Computed values

r2SCAN+rVV10 predicts that glassy La0.58Zr0.27Al0.15O1.64 (remark: a learned potential made the glass) has a density ρ of 5.744 g/cc, a Young's modulus of 98.1 GPa, a mean number of nearest neighbours around a cation of 6.33, an average bond length d_avg of 2.323 Å and a formation energy per atom (E_form) of -3.66 eV per atom.

r2SCAN+rVV10 predicts that glassy Ta0.8Si0.09Al0.06Hf0.05O2.37 (remark: a learned potential made the glass) has a density ρ of 6.984 g/cc, a Young's modulus of 88.7 GPa, a mean number of nearest neighbours around a cation of 5.35, an average bond length d_avg of 1.926 Å and a formation energy per atom (E_form) of -3.05 eV per atom.

DFT (r2SCAN) predicts that melt-quenched amorphous Zr0.55Fe0.36Ni0.09 (remark: a learned potential made the glass) has a density ρ of 7.073 g/cc, an average coordination number of 12.3, an average bond length d_avg of 2.931 Å and a formation energy per atom (E_form) of 0.0250 eV per atom.

r2SCAN+rVV10 predicts that glassy Hf0.45Ti0.24La0.23Al0.08O1.85 (remark: a learned potential made the glass) has a density ρ of 7.151 g/cc, a Young's modulus of 117 GPa, a mean number of nearest neighbours around a cation of 6.39, an average bond length d_avg of 2.169 Å and a formation energy per atom (E_form) of -3.63 eV per atom.